Calculated properties

Within HSE06 hybrid DFT, a (10-10) slab of hexagonal CaAg2In [No. 194] (thickness t = 4.1 Å) (remark: doubtful: it includes the strain energy of another functional's geometry) is found to have a surface energy per unit area of 0.9 J m-2. Within HSE06 hybrid DFT, a (110) slab of D4 silver antimony ditelluride (thickness t = 6.0 Å) is found to have an electron affinity χ of 3.7 eV.